{"compound": "CdZnTe2 (112) [zincblende (110)] on top of CuAlTe2 (110)", "method": "r2SCAN+rVV10 with HSE06 band edges", "remark": "not checked against measurements", "valence offset (film less substrate) [eV]": -0.14, "conduction offset (film less substrate) [eV]": -0.73}
{"compound": "AgLaOS (001) on top of NaMgAs (001)", "method": "r2SCAN+rVV10 with HSE06 band edges", "valence offset (film less substrate) [eV]": -0.18, "conduction offset (film less substrate) [eV]": 0.45}
{"compound": "CaTe (100) on top of ScNbO4 (010)", "method": "r2SCAN+rVV10 with HSE06 band edges", "valence offset (film less substrate) [eV]": 3.79, "conduction offset (film less substrate) [eV]": 0.68}
{"compound": "SrZn2P2 (10-11) on top of Ba2SnO4 (001)", "method": "r2SCAN+rVV10 with HSE06 band edges", "valence offset (film less substrate) [eV]": 3.21, "conduction offset (film less substrate) [eV]": 0.23}
{"compound": "F-43m GaSb(110) on Ia-3 Y2O3(110)", "method": "r2SCAN+rVV10 with HSE06 band edges", "valence offset (film less substrate) [eV]": 2.74, "conduction offset (film less substrate) [eV]": -2.33}
{"compound": "C2/c Ta2O5(110) on Cm AlGa3N4(010) [wurtzite (11-20)]", "method": "r2SCAN+rVV10 with HSE06 band edges", "valence offset (film less substrate) [eV]": -1.93, "conduction offset (film less substrate) [eV]": -0.98}
{"compound": "AgIn5Se8 (001) on top of KErS2 (10-14)", "method": "r2SCAN+rVV10 with HSE06 band edges", "remark": "4f levels left out", "valence offset (film less substrate) [eV]": -0.15, "conduction offset (film less substrate) [eV]": -2.16}
{"compound": "CsH (110) on top of RbLuSe2 (10-14)", "method": "r2SCAN+rVV10 with HSE06 band edges", "valence offset (film less substrate) [eV]": -0.34, "conduction offset (film less substrate) [eV]": 0.23}
{"compound": "P-4m2 InGaAs2(100) [zincblende (110)] on C2221 Y3TaO7(100)", "method": "r2SCAN+rVV10 with HSE06 band edges", "valence offset (film less substrate) [eV]": 2.67, "conduction offset (film less substrate) [eV]": -1.84}
{"compound": "Ge (100) on top of WSe2 (0001)", "method": "r2SCAN+rVV10 with HSE06 band edges", "valence offset (film less substrate) [eV]": 0.82, "conduction offset (film less substrate) [eV]": 0.08}
{"compound": "Cu3TaS4 (110) on top of TiPtSn (110)", "method": "r2SCAN+rVV10 with HSE06 band edges", "valence offset (film less substrate) [eV]": -1.14, "conduction offset (film less substrate) [eV]": 0.50}
{"compound": "Gd3GaO6 (110) on top of CaMg2Sb2 (10-11)", "method": "r2SCAN+rVV10 with HSE06 band edges", "remark": "4f levels left out", "valence offset (film less substrate) [eV]": -3.55, "conduction offset (film less substrate) [eV]": 0.60}
{"compound": "Si (100) on top of Sr4As2O (001)", "method": "r2SCAN+rVV10 with HSE06 band edges", "valence offset (film less substrate) [eV]": 0.31, "conduction offset (film less substrate) [eV]": -0.32}
{"compound": "P63mc CdSe(0001)A on R-3c Ga2O3(0001)", "method": "r2SCAN+rVV10 with HSE06 band edges", "valence offset (film less substrate) [eV]": 1.77, "conduction offset (film less substrate) [eV]": -1.40}
{"compound": "cubic CdSe (110) on top of AgAlTe2 (110)", "method": "r2SCAN+rVV10 with HSE06 band edges", "remark": "not checked against measurements", "valence offset (film less substrate) [eV]": -0.67, "conduction offset (film less substrate) [eV]": -1.24}
{"compound": "CdBr2 (0001) [4H polytype] on top of cubic HfO2 (111)", "method": "r2SCAN+rVV10 with HSE06 band edges", "valence offset (film less substrate) [eV]": -0.13, "conduction offset (film less substrate) [eV]": -1.67}